DFT results

[DD-r2SCAN] rutile (TiO2), v_Ti center, net spin 1 μB at charge -3 and 0 μB at charge -4 (remark: one charge is never the lowest (negative U); depends on the cell's size; such values missed their lab check): vertical emission energy for radiative capture of an electron by the defect in charge state -3 = 1.52 eV
[DD-r2SCAN] C [Fd-3m], Ti on C's site, net spin 0 μB at charge 0 and 1 μB at charge -1 (remark: such values missed their lab check): vertical emission energy for radiative capture of an electron by the defect in charge state 0 = 0.56 eV, vertical photoionization energy for electron emission from charge state -1 = 1.41 eV, E_em^vert (h⁺ capture, initial q = -1) = 4.18 eV, vertical optical transition energy for hole ionization at q = 0 = 5.03 eV
[r2SCAN] beta-Ga2O3 [#12], Au_Ga center, on the Ga site with 6 O neighbours at a mean 2.00 Å, net spin 0 μB at charge +2 and 1 μB at charge +1 (remark: such energies were too low in their lab check): vertical emission energy for radiative capture of an electron by the defect in charge state +2 = 1.21 eV
[r2SCAN] 3C-SiC, Au_Si center, net spin 2 μB at charge +1 and 3 μB at charge 0 (remark: such energies were too low in their lab check): vertical emission energy for radiative capture of an electron by the defect in charge state +1 = 1.18 eV, vertical photoionization energy for electron emission from charge state 0 = 1.56 eV, E_em^vert (h⁺ capture, initial q = 0) = 0.16 eV, vertical optical transition energy for hole ionization at q = +1 = 0.54 eV
[HSE06] hexagonal GaN, Ta_i center, net spin 1 μB at charge +2 and 0 μB at charge +1, in a metastable form at charge +2 (remark: the same atoms are lower as another defect; such energies were too low in their lab check): vertical emission energy for radiative capture of an electron by the defect in charge state +2 = 0.47 eV, vertical photoionization energy for electron emission from charge state +1 = 2.02 eV, E_em^vert (h⁺ capture, initial q = +1) = 1.19 eV, vertical optical transition energy for hole ionization at q = +2 = 2.75 eV
[r2SCAN] hexagonal La2O3 [#164], Fe_La center, net spin 5 μB at charge 0 and 4 μB at charge -1 (remark: the host also self-traps holes; such energies were too low in their lab check): E_em^vert (h⁺ capture, initial q = -1) = 1.07 eV, vertical optical transition energy for hole ionization at q = 0 = 3.83 eV
[HSE06] InGaZnO4 [P2/m], Hf on In's site next to a vacancy of Ga, with its cations ordered, on the In site with 6 O neighbours at a mean 2.19 Å, net spin 0 μB at charge +2 and 1 μB at charge +1, in a metastable form at charge +2 and +1 (remark: the same atoms are lower as another defect; the spin is unsure; may be a broken-symmetry spin state; such energies were too low in their lab check): vertical emission energy for radiative capture of an electron by the defect in charge state +2 = 1.10 eV, vertical optical transition energy for hole ionization at q = +2 = 1.92 eV
[HSE06] monoclinic HfO2 [P21/c], Ti on Hf's site next to interstitial N, net spin 0 μB at charge -1 and 1 μB at charge -2, in a metastable form at charge -2 (remark: one charge is never the lowest (negative U); such energies were too low in their lab check): vertical emission energy for radiative capture of an electron by the defect in charge state -1 = 0.49 eV, vertical photoionization energy for electron emission from charge state -2 = 2.61 eV
[DD-r2SCAN] α-Al2O3, v_O-v_O complex, net spin 0 μB at charge 0 and 1 μB at charge -1 (remark: such values missed their lab check): vertical emission energy for radiative capture of an electron by the defect in charge state 0 = 0.75 eV, vertical photoionization energy for electron emission from charge state -1 = 3.25 eV, E_em^vert (h⁺ capture, initial q = -1) = 6.90 eV, vertical optical transition energy for hole ionization at q = 0 = 9.40 eV
[r2SCAN] cubic Y2O3 [#206], Ni_Y center, on the Y site with 6 O neighbours at a mean 2.28 Å, net spin 1 μB at charge 0 and 2 μB at charge -1 (remark: such energies were too low in their lab check): vertical emission energy for radiative capture of an electron by the defect in charge state 0 = 2.23 eV, vertical photoionization energy for electron emission from charge state -1 = 4.51 eV
[HISS] HfZrO4 [#7], Sb_Hf center, net spin 1 μB at charge -4 and 0 μB at charge -5 (remark: one charge is never the lowest (negative U); the same atoms are lower as another defect; an unsure charge correction; the host also self-traps holes; such values missed their lab check): E_em^vert (h⁺ capture, initial q = -5) = 4.15 eV
[HSE06] rocksalt MgO, Tc_Mg center, net spin 2 μB at charge +3 and 3 μB at charge +2 (remark: such energies were too low in their lab check): vertical emission energy for radiative capture of an electron by the defect in charge state +3 = 5.24 eV, vertical optical transition energy for hole ionization at q = +3 = 1.30 eV
[DD-r2SCAN] B4 ZnO, v_Zn-H_i complex, net spin 2 μB at charge +1 and 1 μB at charge 0 (remark: such values missed their lab check): vertical emission energy for radiative capture of an electron by the defect in charge state +1 = 1.60 eV, vertical photoionization energy for electron emission from charge state 0 = 3.33 eV, vertical optical transition energy for hole ionization at q = +1 = 1.75 eV
[DD-r2SCAN] bixbyite In2O3 [Ia-3], Sn on In's site next to a vacancy of In, on the In site with 6 O neighbours at a mean 2.18 Å and the In site with 6 O neighbours at a mean 2.19 Å, net spin 2 μB at charge +2 and 1 μB at charge +1 (remark: the host also self-traps holes; such values missed their lab check): E_em^vert (h⁺ capture, initial q = +1) = 0.11 eV, vertical optical transition energy for hole ionization at q = +2 = 2.33 eV
[r2SCAN] zinc-blende SiGe [F-43m], Sb on Si's site next to a vacancy of Si, an ordered alloy, net spin 1 μB at charge 0 and 2 μB at charge -1 (remark: the same atoms are lower as another defect; the spin is unsure; such energies were too low in their lab check): vertical emission energy for radiative capture of an electron by the defect in charge state 0 = 0.39 eV, vertical photoionization energy for electron emission from charge state -1 = 0.49 eV, E_em^vert (h⁺ capture, initial q = -1) = 0.28 eV, vertical optical transition energy for hole ionization at q = 0 = 0.38 eV
[r2SCAN] diamond cubic Si [#227], Sn_Si-Te_Si complex, net spin 1 μB at charge +1 and 0 μB at charge 0 (remark: depends on the cell's size; such energies were too low in their lab check): vertical emission energy for radiative capture of an electron by the defect in charge state +1 = 0.08 eV, vertical photoionization energy for electron emission from charge state 0 = 0.10 eV, E_em^vert (h⁺ capture, initial q = 0) = 0.68 eV, vertical optical transition energy for hole ionization at q = +1 = 0.70 eV